Task: estimate the DFT (LDA) result for Li(Zn) in Sr₂MgZn [P4/mmm] (doped with 10% lithium).
Answer: density of states within about 0.4 eV of the Fermi level 0.815 states/eV per atom

Q: What does HSE06+D3(BJ) give for Hf₂ZrTiAsS₇ [P1] (middle one of the dopant pairs) (remark: doubtful: it includes the strain energy of another functional's geometry)?
A: The interaction energy of the pair (negative for attraction) is -0.228 eV.

Task: estimate the HISS result for the (101) surface of La3Zn2 [I4/mmm] (11.0 Å film).
Answer: work function 3.10 eV

Task: estimate the r2SCAN+rVV10 result for MoTlOCl₄ [C2].
Answer: mean spacing of the layers 5.558 Å

Task: estimate the HISS result for Cu₇GaAl₄ [P-1].
Answer: density of states within about 0.4 eV of the Fermi level 0.171 states/eV per atom

Q: What does DFT-HSE06 give for neutral V(Se) (next to 1 Pt and 2 Sn) in a sheet of Sn₂PtS₄Se₂ (27-site supercell, all Δμ = 0 relative to the elemental phases)?
A: The defect formation energy is 1.42 eV.

Task: estimate the N12 result for Li(Cu) (site 2 of 5) in NiAg₂Cu₅ [R3m] (doped with 5% lithium).
Answer: density of states within about 0.4 eV of the Fermi level 0.439 states/eV per atom and largest spin moment on one atom 0.005 μB

Q: What does r2SCAN+SOC give for the (11-20) surface plane of W₂Al [P-3m1] (thickness t = 11.1 Å)?
A: The calculated band gap is 0.00 eV.

Q: What does DFT-PBEsol give for Mo(W) in WRh₆Sn [P4/mmm] (1/4 substitution)?
A: The density of states within about 0.4 eV of the Fermi level is 0.692 states/eV per atom.

Task: estimate the DFT-r2SCAN result for ZrRh₆Ga [P4/mmm].
Answer: volume 14.6 Å³/atom

Task: estimate the DFT-r2SCAN result for Ti₂MoN₃ [P4/mmm].
Answer: density of states within about 0.4 eV of the Fermi level 0.690 states/eV per atom

Task: estimate the MS-B86bl result for Cu7Al [Fm-3m].
Answer: density of states within about 0.4 eV of the Fermi level 0.293 states/eV per atom